Calculated properties

According to DFT (r2SCAN), Mg4OSe3 (space group No. 31) has a density ρ of 3.37 g cm⁻³, an E_compound − E_competing phases of 95 meV/atom and a crystal binding energy relative to isolated atoms of 3.92 eV/atom.

According to r2SCAN+rVV10, α-RbN3 has a density ρ of 2.95 g cm⁻³, an E_compound − E_competing phases of -36 meV/atom and a crystal binding energy relative to isolated atoms of 4.04 eV/atom. Experiment gives RbN3 (I4/mcm) a density of 2.79 g/cm³.

At the DFT (r2SCAN) level, BaSrPb6 (space group No. 225) shows a density ρ of 9.43 g cm⁻³, a crystal binding energy relative to isolated atoms of 3.04 eV/atom and a N(E_F) of 0.262 per eV per atom.

According to DFT (r2SCAN), Mg5In3 (space group No. 69) has a density ρ of 4.29 g cm⁻³, an E_compound − E_competing phases of 10 meV/atom, a crystal binding energy relative to isolated atoms of 2.09 eV/atom and a N(E_F) of 0.35 per eV per atom.

According to DFT (r2SCAN), Ti7Al (space group P-6m2) has a density ρ of 4.42 g cm⁻³, an E_compound − E_competing phases of 42 meV/atom, a crystal binding energy relative to isolated atoms of 4.65 eV/atom and a N(E_F) of 0.79 per eV per atom.

At the DFT (r2SCAN) level, Y5Pu3Se8 (space group No. 166) shows a density ρ of 7.63 g cm⁻³, an E_compound − E_competing phases of 2 meV/atom, a crystal binding energy relative to isolated atoms of 5.17 eV/atom and a N(E_F) of 0.54 per eV per atom.

According to DFT (r2SCAN), MgTa2Ni9 (space group No. 123) has a density ρ of 10.64 g cm⁻³, an E_compound − E_competing phases of 6 meV/atom, a crystal binding energy relative to isolated atoms of 5.22 eV/atom and a N(E_F) of 0.12 per eV per atom.

According to DFT (r2SCAN), W2Mn3Si (space group P63/mmc) has a density ρ of 12.23 g cm⁻³, an E_compound − E_competing phases of 48 meV/atom, a crystal binding energy relative to isolated atoms of 5.19 eV/atom and a N(E_F) of 0.45 per eV per atom.

At the DFT (r2SCAN) level, hexagonal Mn3Ge shows a density ρ of 7.22 g cm⁻³, an E_compound − E_competing phases of 36 meV/atom, a crystal binding energy relative to isolated atoms of 3.51 eV/atom and a N(E_F) of 0.59 per eV per atom.

According to DFT (r2SCAN), Zr4Co2In5 (space group No. 10) has a density ρ of 7.86 g cm⁻³, an E_compound − E_competing phases of -8 meV/atom, a crystal binding energy relative to isolated atoms of 4.42 eV/atom and a N(E_F) of 0.34 per eV per atom.

At the DFT (r2SCAN) level, Li2SiS3 (space group No. 36) shows a density ρ of 1.95 g cm⁻³, an E_compound − E_competing phases of -9 meV/atom and a crystal binding energy relative to isolated atoms of 3.99 eV/atom. When Li2SiS3 (Cmc21) is measured, the density is 1.97 g/cm³ (equilibrium orthorhombic, calculated from lattice parameters).

At the DFT (r2SCAN) level, LuBi3O6 (space group No. 148) shows a density ρ of 8.83 g cm⁻³, an E_compound − E_competing phases of 67 meV/atom and a crystal binding energy relative to isolated atoms of 4.68 eV/atom.

According to DFT (r2SCAN), Hf2TiN2 (space group No. 71) has a density ρ of 11.07 g cm⁻³, an E_compound − E_competing phases of 120 meV/atom, a crystal binding energy relative to isolated atoms of 6.92 eV/atom and a N(E_F) of 0.51 per eV per atom.

At the DFT (r2SCAN) level, ZrGa (space group No. 141) shows a density ρ of 6.96 g cm⁻³, an E_compound − E_competing phases of -53 meV/atom, a crystal binding energy relative to isolated atoms of 4.99 eV/atom and a N(E_F) of 0.47 per eV per atom.

According to r2SCAN+rVV10, CaIn2P2 (space group No. 194) has a density ρ of 4.49 g cm⁻³, an E_compound − E_competing phases of -68 meV/atom and a crystal binding energy relative to isolated atoms of 3.69 eV/atom.

According to r2SCAN+rVV10, Mg2TeSe (space group R3m) has a density ρ of 3.58 g cm⁻³, an E_compound − E_competing phases of 38 meV/atom and a crystal binding energy relative to isolated atoms of 3.42 eV/atom.